Simulation summary

TbO(OH) [P2₁/m] / r2SCAN (remark: 4f levels left out) / computed direct gap Eg^dir 4.70 eV
ZnMnO₂ [Pna2₁] / PBE+U / ρ 4.81 g/cm³
ZrNbGe [I4/mmm], compare: elements / RPBE / Eg (RPBE) 0.00 eV
Zr₂Ni₃As₂Te [I-4m2] / r2SCAN / ρ 7.07 g/cm³ / E_coh per atom 4.92 eV per atom / electronic density of states at the Fermi level N(EF) 0.04 per eV per atom
Rb5Tl2In2I9 [P-3m1] / r2SCAN / formation energy from the elements -1.2 eV per atom
Fr₂NaLuCl₆ [Fm-3m] / r2SCAN+rVV10 / net magnetic moment μ 0.0 Bohr magnetons per atom
CsCdAs [P-6m2] / HSEsol / formation energy from the elements -0.5 eV per atom
CaAuAs [P63/mmc] / r2SCAN / atomic volume 22 A^3/atom
GeReF₈ [P4/mmm] / r2SCAN / formation energy from the elements -2.3 eV per atom
Cs₂SrScBr₆ [P-6m2] / r2SCAN+rVV10 / ρ 4.03 g/cm³ / energy relative to competing phases 42 meV/atom / E_coh per atom 3.74 eV per atom
HfIr₂Be₃ [P6/mmm] / PBE / computed band gap 0.0 eV
Pd₅PtCu₂ [P4/nmm] / r2SCAN / atomic volume 14 A^3/atom
MnO [I4cm] / r2SCAN+U / formation energy from the elements -1.9 eV per atom; vs experiment: MnO (rock-salt, Fm-3m): formation enthalpy = -384.8 kJ/mol (298 K)
RbNaTi2O5 [Cm] / HSE06 / computed direct gap Eg^dir 5.16 eV
zincblende MgSe / r2SCAN / ρ 3.26 g/cm³ / E_coh per atom 3.59 eV per atom; vs experiment: MgSe (phase not stated): cohesive energy = 662 kJ/mol (heats of formation); MgSe (rock salt, Fm-3m): density = 4.21 g/cm³
K₂LiInAs₂ [Ibam] / HSEsol / computed direct gap Eg^dir 1.52 eV / ρ 3.67 g/cm³ / energy relative to competing phases 18 meV/atom